Task: estimate the r2SCAN with a full core hole result for an O atom (neighbours Ga at 1.88 Å (which has 4 O), Ga at 1.95 Å (4 O), Zn at 2.06 Å (4 O), Zn at 2.23 Å (5 O)) in amorphous InGaZnO4 of low density (5.53 g/cm³) (defect-free, quenched sample 2, 1 eV broadening, energy scale calibrated to ZnO's measured peak) (remark: such values missed their lab check; a learned potential made the glass).
Answer: onset of the O K-edge absorption (where the cross-section reaches 0.25 Mb) 532.66 eV, centroid of the O K-edge absorption (over 528 to 548 eV) 538.28 eV, peak energy of the O K-edge absorption (1st of 2 peaks) 535.2 eV and peak energy of the O K-edge absorption (2nd of 2 peaks) 540.1 eV